DFT-LDA run on cubic sodium telluride in Fm-3m, cubic, (111) surface, slab thickness = 12.3 Å finished: surface energy γ = 0.24 J/m^2
r2SCAN meta-GGA run on orthorhombic CaGe in Cmcm, orthorhombic, (001) surface, slab thickness = 11.8 Å finished: surface energy γ = 0.73 J/m^2
r2SCAN meta-GGA run on delafossite PdCoO2 in R-3m, rhombohedral, (10-10) surface, slab thickness = 6.6 Å finished: surface energy γ = 2.38 J/m^2
DFT-LDA run on RhAl3 in Pm-3m, (111) surface, 4.4 Å film (remark: doubtful: it includes the strain energy of another functional's geometry) finished: surface energy γ = 1.10 J/m^2
r2SCAN meta-GGA run on trigonal PbSnSSe in P3m1, trigonal, (11-20) surface, slab thickness = 6.2 Å (remark: doubtful: it includes the strain energy of another functional's geometry) finished: surface energy γ = 0.34 J/m^2
optB86b-vdW run on niobium, (001) surface, slab thickness = 6.6 Å (remark: doubtful: it includes the strain energy of another functional's geometry) finished: surface energy γ = 2.89 J/m^2; vs measured: Nb (Im-3m): mean surface energy = 2.21 J/m² (at melting point, in vacuum, zero creep)
revPBE run on orthorhombic CoPt2Cu in Pmmm, orthorhombic, (110) surface, slab thickness = 4.3 Å (remark: doubtful: it includes the strain energy of another functional's geometry) finished: surface energy γ = 1.65 J/m^2
WC run on rock-salt tin selenide in Fm-3m, cubic, (110) surface, slab thickness = 14.7 Å (remark: doubtful: it includes the strain energy of another functional's geometry) finished: surface energy γ = 0.44 J/m^2
DFT (PBE) run on Si3C2Ge in C2, (100) surface, 10.2 Å film finished: surface energy γ = 0.83 J/m^2
MACE-MPA-0 (machine-learned potential) run on CuAl2-type iron digermanide, (101) surface, slab thickness = 5.6 Å (remark: not the ground state) finished: surface energy γ = 1.04 J/m^2
DFT (PBE) run on Co2NiSi6 in I4/mmm, (100) surface, 5.7 Å film finished: surface energy γ = 1.62 J/m^2
PET-OMat-S (machine-learned potential) run on orthorhombic Ga2BAs3 in Imm2, orthorhombic, (100) surface, slab thickness = 5.7 Å finished: surface energy γ = 0.60 J/m^2
DFT-LDA run on orthorhombic SnSi2CGe2 in Imm2, orthorhombic, (100) surface, slab thickness = 5.6 Å finished: surface energy γ = 1.29 J/m^2
DFT (PBE) run on trigonal Ga2NP in P3m1, trigonal, (11-20) surface, slab thickness = 7.0 Å (remark: doubtful: it includes the strain energy of another functional's geometry) finished: surface energy γ = 0.33 J/m^2
r2SCAN meta-GGA run on C40 tantalum disilicide, (0001) surface, slab thickness = 11.0 Å (remark: doubtful: it includes the strain energy of another functional's geometry) finished: surface energy γ = 2.52 J/m^2
r2SCAN meta-GGA run on LiSn2As2 in R-3m, (11-20) surface, 6.0 Å film (remark: doubtful: it includes the strain energy of another functional's geometry) finished: surface energy γ = 0.61 J/m^2
PET-OMAD-S (machine-learned potential) run on trigonal Cd2HgS2Se in P3m1, trigonal, (11-20) surface, slab thickness = 6.4 Å finished: surface energy γ = 0.35 J/m^2
PW91 run on cubic boron nitride in F-43m, cubic, (110) surface, slab thickness = 6.4 Å (remark: doubtful: it includes the strain energy of another functional's geometry) finished: surface energy γ = 2.83 J/m^2
PET-OMat-S (machine-learned potential) run on monoclinic AuCu3Sn4 in C2/m, monoclinic, (010) surface, slab thickness = 6.3 Å finished: surface energy γ = 0.74 J/m^2
DFT-LDA run on CdS in P63/mmc, (10-10) surface, 6.6 Å film finished: surface energy γ = 0.63 J/m^2
RPBE run on KMgAs in P4/nmm, (100) surface, 6.9 Å film (remark: doubtful: it includes the strain energy of another functional's geometry) finished: surface energy γ = 0.52 J/m^2
PET-OMAD-S (machine-learned potential) run on SrPtAs in P63/mmc, (11-20) surface, 8.4 Å film finished: surface energy γ = 0.98 J/m^2
SevenNet-l3i5 (machine-learned potential) run on CoAg in R-3m, (11-20) surface, 6.7 Å film finished: surface energy γ = 1.24 J/m^2
PET-OMAD-S (machine-learned potential) run on silver, (001) surface, slab thickness = 6.1 Å finished: surface energy γ = 1.17 J/m^2; vs measured: Ag (Fm-3m): mean surface energy = 1.13 J/m² (solid-vapor interface)